Compound; Symmetry; System; Method; Computed energy band gap [eV]
TiW3CN3; Pmm2; -; LDA; 0.00
monoclinic Cu2CoCrO4; C2/m; +2.4% biaxial strain in the (001) plane, other dimensions held; GGA-PBEsol; 0.66